Formula & Symmetry & System & Functional & Remark & Result & experimental value \\
\hline
Ga3PBiSb & #156 & - & DFT (PBEsol) & - & atomic volume 26.6 A^3/atom & - \\
LiNbO3-type TaLiO3 & - & +2.4% biaxial strain parallel to (11-20) & HSE06@PBE & - & theoretical minimum direct band gap 5.460 eV & unstrained TaLiO3 (R3c): smallest direct gap 4.9 eV (298 K) \\
TaWS2Se2 & P3m1 & +1.5% biaxial strain in the (0001) plane, other dimensions held & rVV10 & - & ΔE vs. the undeformed cell 6.516 meV/atom; average in-plane stress (tensile positive) 3.248 GPa & - \\
VN & #225 & - & DFT-LDA & without LO-TO splitting & highest Γ-point phonon frequency 412 1/cm & - \\
AlNiRuTa & #99 & - & PET-OMat-S (machine-learned potential) & - & shear modulus (VRH average) 59.20 GPa; E_VRH 161.1 GPa; stiffness matrix element C11 253.7 GPa; stiffness matrix element C12 137.3 GPa; stiffness matrix element C13 179.1 GPa; stiffness matrix element C33 233.4 GPa & - \\
Zr5CN4 & #12 & +1.6% (100) biaxial strain, out-of-plane dimension fixed & DFT (r2SCAN) & - & theoretical band gap 0.00 eV & - \\
ordered Sn0.125Si0.875C & #6 & - & GFN1-xTB (tight binding) & without LO-TO splitting & highest Γ-point phonon frequency 840 1/cm & - \\
Al6GaPAs6 & #44 & shear strain of +1.5% between the [010] and [100] directions & DFT (PBE) & - & directionally averaged hole effective mass (harmonic mean) 0.249 m0; ΔE vs. the undeformed cell 0.466 meV/atom; shear stress component 0.429 GPa & - \\